Task: estimate the one-shot HSE06 on r2SCAN+rVV10 orbitals and geometries result for an isolated slab with 4 metal-atom layers built from bulk ferroelectric Pca21 Hf0.5Zr0.5O2 in the (101) orientation (P along c, Hf and Zr ordered on alternate planes, F⁻ adsorption on the positive side and F-for-O substitution on the negative side, 1 of each per 37 Å²) (remark: not checked against measurements; the k-mesh can miss a band edge).
Answer: ionization energy I at the face with positive polarization charge 7.76 eV, ionization energy of the negative polar surface 8.69 eV, electron affinity (positive polarization face) 2.29 eV, χ (P⁻ surface) 3.23 eV and calculated bandgap (counting any surface states) 5.5 eV

Task: estimate the r2SCAN+rVV10 result for an m-ZrO2 (110) slab in vacuum (P21/c, 8 cation layers) (adsorbate-free) (remark: not checked against measurements; the k-mesh can miss a band edge).
Answer: energy from the valence band maximum to the vacuum level (average of both surfaces) 6.04 eV, mean of the top- and bottom-surface EAs 1.85 eV and calculated bandgap (counting any surface states) 4.2 eV

Task: estimate the r2SCAN+rVV10 result for a free-standing (001) film of 6 cation layers cut from monoclinic (P21/c) HfO2 (with 2 H2O taken up on each face per 26 Å² cell) (remark: not checked against measurements; sensitive to the arrangement of H; the k-mesh can miss a band edge).
Answer: energy from the valence band maximum to the vacuum level (average of both surfaces) 6.34 eV, mean of the top- and bottom-surface EAs 1.69 eV and calculated bandgap (counting any surface states) 4.7 eV